* CaRhZn4 in Pmma, #51: r2SCAN meta-GGA colour CIELAB (L*) 85, colour CIELAB (a*) -2, colour CIELAB (b*) 15, colour CIELAB (C*) 15
* BaMgAuGa2 in Imm2: r2SCAN meta-GGA colour CIELAB (L*) 82, colour CIELAB (a*) -3, colour CIELAB (b*) 3, colour CIELAB (C*) 5
* ZrPdP in P-62m, #189: r2SCAN meta-GGA colour CIELAB (L*) 72, colour CIELAB (a*) 0.00, colour CIELAB (b*) 0.00, colour CIELAB (C*) 1
* La2Pt2Zn3 in C2/m: r2SCAN meta-GGA colour CIELAB (L*) 79, colour CIELAB (a*) 0.00, colour CIELAB (b*) 5, colour CIELAB (C*) 5
* Pt5AlSb in P4/mmm, #123: r2SCAN meta-GGA colour CIELAB (L*) 85, colour CIELAB (a*) -2, colour CIELAB (b*) 0.00, colour CIELAB (C*) 2
* Mg3Cu2 in P4/mbm, #127: r2SCAN meta-GGA colour CIELAB (L*) 94, colour CIELAB (a*) 0.00, colour CIELAB (b*) 1, colour CIELAB (C*) 1
* ZrSnS2 in R-3m: r2SCAN meta-GGA colour CIELAB (L*) 70, colour CIELAB (a*) 12, colour CIELAB (b*) 0.00, colour CIELAB (C*) 12
* Sc5MgPt6 in Immm: r2SCAN meta-GGA colour CIELAB (L*) 80, colour CIELAB (a*) 0.00, colour CIELAB (b*) 35, colour CIELAB (C*) 35
* YScRu2 in Fm-3m, #225: r2SCAN meta-GGA colour CIELAB (L*) 72, colour CIELAB (a*) -6, colour CIELAB (b*) 6, colour CIELAB (C*) 9
* HfIr4Zn2Ga in P4/mmm, #123: r2SCAN meta-GGA colour CIELAB (L*) 74, colour CIELAB (a*) -2, colour CIELAB (b*) -5, colour CIELAB (C*) 5
* Zr2AgC in Cmcm: r2SCAN meta-GGA colour CIELAB (L*) 75, colour CIELAB (a*) 6, colour CIELAB (b*) 7, colour CIELAB (C*) 9
* Mg6RhCu2 in P-3m1: r2SCAN meta-GGA colour CIELAB (L*) 88, colour CIELAB (a*) 0.00, colour CIELAB (b*) 1, colour CIELAB (C*) 1